First-principles data

Calculations on Na3Ir4Ge4 (space group I-43m) with r2SCAN yield a ρ$_{calc}$ of 8.79 g/cm^3, an energy relative to competing phases of 39 meV atom⁻¹, a cohesive energy of 4.67 eV per atom and a density of states at the Fermi level of 0.49 per eV per atom.
With r2SCAN, we obtain for SrCaLaBiO$_6$ (space group Pc) a ρ$_{calc}$ of 6.37 g/cm^3, an energy relative to competing phases of -24 meV atom⁻¹ and a cohesive energy of 5.36 eV per atom.
With r²SCAN+rVV10, we obtain for AlTi$_3$N$_4$ (space group Pm-3m) a ρ$_{calc}$ of 5.10 g/cm^3, an energy relative to competing phases of 165 meV atom⁻¹, a cohesive energy of 6.48 eV per atom and a density of states at the Fermi level of 0.36 per eV per atom.
Calculations on LaGd7Mo12O48 (space group Cm) with r2SCAN yield a ρ$_{calc}$ of 4.40 g/cm^3, an energy relative to competing phases of 12 meV atom⁻¹ and a cohesive energy of 6.16 eV per atom.